At the rev-vdW-DF2 level, the band of the Si-O stretch of OH bonded to Si (mixed with the motion of the slab's own bonds; bend of OH bonded to Hf and Si; 6 modes per cell) at the reacting site after the step O-H* + Hf(OiPr)4 → O-Hf(OiPr)3* + iPrOH on α-cristobalite SiO₂(101) surface with 4.9 single silanol groups per nm² (in-plane cell area of 1.6 nm²) (remark: the product may have lower forms) shows a mean length of the stretching bonds of 1.632 Å.